MS1 run on ZrAuInSn [Pmmm] finished: average volume per atom = 20 A^3/atom
DFT (r2SCAN) run on CaPtBN [P4/nmm, No. 129] finished: average volume per atom = 14 A^3/atom